compound & space group & case & method & result \\
\hline
HfZrSe2Te2 & Pm & -2% uniaxial strain along [010] & PBE+D3(BJ) & a-axis length 6.387 Å; length of lattice vector b 3.723 Å; c-axis length 6.600 Å; density 7.225 g/cm3; mean NN distance 2.730 Å; distance from zirconium to the closest atom in its first coordination shell 2.670 Å \\
hafnium manganese phosphide (HfMn4P2) & Pmn21 & - & GGA-PBE & a-axis length 3.645 Å; length of lattice vector b 6.857 Å; c-axis length 6.854 Å \\
tungsten molybdenum nitride (W3Mo5N8) & P-6m2 & at 5 GPa & r²SCAN & a-axis length 2.834 Å; c-axis length 22.90 Å; density 11.92 g/cm3; mean NN distance 2.151 Å; distance from molybdenum to the closest atom in its first coordination shell 2.129 Å; maximum first-shell Mo–neighbour separation r_max 2.206 Å \\
Si3C2Ge & I-4m2 & - & GGA-PBEsol & a-axis length 3.253 Å; c-axis length 14.84 Å; density 3.826 g/cm3; mean NN distance 1.986 Å; distance from silicon to the closest atom in its first coordination shell 1.916 Å; maximum first-shell Si–neighbour separation r_max 1.931 Å \\
Pb2GeSiO8 & Pmmm & - & GGA-PBEsol & a-axis length 3.086 Å; length of lattice vector b 6.607 Å; c-axis length 6.798 Å; density 7.705 g/cm3; mean NN distance 1.938 Å \\
magnesium zinc oxide (MgZn2O3) & Cmc21 & - & GGA-PBE & a-axis length 3.297 Å; length of lattice vector b 17.04 Å; c-axis length 5.264 Å; density 4.561 g/cm3; mean NN distance 1.993 Å; distance from magnesium to the closest atom in its first coordination shell 1.986 Å \\
Ga6SbBi5 & Cm & -4.5% uniaxial strain along [010] & GGA-PBEsol & a-axis length 14.85 Å; length of lattice vector b 4.256 Å; c-axis length 12.84 Å; density 7.193 g/cm3; mean NN distance 2.689 Å; distance from bismuth to the closest atom in its first coordination shell 2.703 Å \\
Ni6GeSi & P4/mmm & +2% biaxial strain in the (001) plane & GGA-PBEsol & a-axis length 3.564 Å; c-axis length 6.839 Å; density 8.658 g/cm3; mean NN distance 2.454 Å; distance from silicon to the closest atom in its first coordination shell 2.438 Å; maximum first-shell Si–neighbour separation r_max 2.520 Å \\
GaAlP2 & R3m & at 0.5 GPa & GGA-PBE & a-axis length 3.888 Å; c-axis length 19.04 Å; density 3.170 g/cm3; mean NN distance 2.379 Å \\
manganese niobium arsenide (MnNbAs2) & P-3m1 & -2% biaxial strain in the (0001) plane & GGA-PBEsol & a-axis length 3.345 Å; c-axis length 6.402 Å; density 7.971 g/cm3; mean NN distance 2.462 Å; distance from manganese to the closest atom in its first coordination shell 2.413 Å; maximum first-shell Mn–neighbour separation r_max 2.413 Å \\
intermetallic MnFe3 & P2/m & - & GGA-PBE & a-axis length 2.433 Å; length of lattice vector b 4.016 Å; c-axis length 4.707 Å; density 8.149 g/cm3; mean NN distance 2.433 Å; β angle of the conventional unit cell 99.71 degrees \\
sodium indium sulfide (Na5InS4) & P21/m & +1.5% biaxial strain in the (010) plane & GGA-PBEsol & a-axis length 6.801 Å; length of lattice vector b 8.643 Å; c-axis length 7.924 Å; density 2.553 g/cm3; mean NN distance 2.623 Å; distance from indium to the closest atom in its first coordination shell 2.472 Å \\
Ga6PNAs3Sb & Cm & +1% biaxial strain in the (010) plane & GGA-PBE & a-axis length 17.30 Å; length of lattice vector b 3.930 Å; c-axis length 8.018 Å; density 5.071 g/cm3; mean NN distance 2.336 Å; distance from arsenic to the closest atom in its first coordination shell 2.431 Å \\
hafnium zirconium sulfide (Hf2ZrS6) & R-3 & - & PBE+D3(BJ) & a-axis length 6.252 Å; c-axis length 17.23 Å; density 5.471 g/cm3; mean NN distance 2.538 Å; distance from zirconium to the closest atom in its first coordination shell 2.557 Å; maximum first-shell Zr–neighbour separation r_max 2.557 Å \\
SnSi4C5 & R3m & - & GGA-PBEsol & a-axis length 3.175 Å; c-axis length 39.19 Å; density 4.239 g/cm3; mean NN distance 1.903 Å; distance from carbon to the closest atom in its first coordination shell 1.844 Å; maximum first-shell C–neighbour separation r_max 2.051 Å \\
Ga2BAs3 & P3m1 & - & GGA-PBE & a-axis length 3.849 Å; c-axis length 9.529 Å; density 5.094 g/cm3; mean NN distance 2.283 Å \\